At the r2SCAN+rVV10 level, HNMe2 adsorbed on amorphous SiO2 with 4.1 Si-CH3 per nm² (non-dissociative adsorption, θ = 0.69 nm⁻²) (remark: one small patch, and a learned potential made the glass) shows a shortest adsorbate-surface N(ads)···H(surf) contact (non-bonded) of 2.54 angstrom.